Computed values

Calculations on LiNdPb6 (Fm-3m, cubic) with DFT (PBEsol) yield an energy to lift an f electron into the empty bands, in the Hubbard-I limit of 5.3 eV. Calculations on FeNi (P4/nmm, tetragonal) with r2SCAN meta-GGA yield a computed band gap of 0.00 eV. Calculations on LaCoGe (P4/nmm) with r2SCAN meta-GGA yield a formation energy of -0.59 eV per atom. With r2SCAN meta-GGA, we obtain for Cr4O11 (P1) a largest atomic moment of 1.57 μB, a magnetisation of 0.00 T and a lead of parallel spins over the best other order of -14 meV per magnetic atom. With r2SCAN+rVV10, we obtain for CaOs2P2 (I4/mmm, tetragonal) (non-spin-polarized) a formation energy of -0.73 eV per atom. Calculations on SrLaGaO4 (I4mm) with HSE06 hybrid DFT yield a computed least direct gap of 5.02 eV. Calculations on LiSrLaFeO6 (F-43m, cubic) with r2SCAN+U yield a volume of 11.2 Å³ per atom. With DFT (PBE), we obtain for NaH (F-43m) a bulk modulus of 17 GPa. When NaH (NaCl, Fm-3m) is measured, the bulk modulus is 19 GPa. Calculations on Cs5GdS4 (I-4, tetragonal) with DFT (PBE) yield a formation energy of -1.32 eV per atom. With r2SCAN meta-GGA, we obtain for KPtF6 (R-3, rhombohedral) a volume of 14.4 Å³ per atom. Calculations on CsCoO2 (C2/c, monoclinic) with r2SCAN+U yield a volume of 18.1 Å³ per atom. With r2SCAN meta-GGA, we obtain for MgMn2(BO3)2 (P21212, orthorhombic) a computed band gap of 2.89 eV. With HSE06+D3, we obtain for NaLiThN2 (P-3m1, trigonal) a computed band gap of 3.19 eV. With r2SCAN meta-GGA, we obtain for KCuF4 (P-62m, hexagonal) a largest atomic moment of 1.12 μB, a magnetisation of 0.00 T and a lead of parallel spins over the best other order of -212 meV per magnetic atom. Calculations on Ba(OH)2·H2O (Pmc21, orthorhombic) with r2SCAN+rVV10 yield a density of 3.96 g/cm³, an energy above competing phases of 2 meV/atom and a cohesive energy of 4.17 eV/atom. When Ba(OH)2(H2O) (phase not stated) is measured, the density is 3.743 g/cm³ (powder, relative density). With an optimally tuned hybrid (PBE-based), we obtain for SrSO4 (I41/a, tetragonal) a tuned share of exact exchange at short range of 40.5 % and a spread of the Wannier function that it's tuned on of 3.26 Å². With the RPA on formation and cohesion (on PBEsol's orbitals), we obtain for rock salt CeN a formation energy by the RPA of -1.64 eV per atom. As measured, it has a formation enthalpy of -78.2 kcal/mol (298 K). Calculations on K4Au(N3)2Cl (P-3m1, trigonal) with HSE06 hybrid DFT yield a computed band gap of 2.92 eV. Calculations on the (112) surface of D022 VAl3 (I4/mmm) with r2SCAN meta-GGA yield a work function of 4.35 eV. Calculations on CoRu2Be3 (P63/mmc, hexagonal) with r2SCAN meta-GGA yield a density of 8.11 g/cm³, a cohesive energy of 5.03 eV/atom and a states at Fermi level of 0.65 per eV per atom. Calculations on PaBeSi (P63/mmc, hexagonal) with r2SCAN meta-GGA yield a formation energy of -0.50 eV per atom. Calculations on C3H2S3 (P1) with rev-vdW-DF2 yield a volume of 16.1 Å³ per atom. With r2SCAN+D3, we obtain for TiNF (Pmmn) a computed least direct gap of 0.93 eV. Calculations on LiB3C (P4/mbm, tetragonal) with r2SCAN meta-GGA yield a computed band gap of 0.00 eV.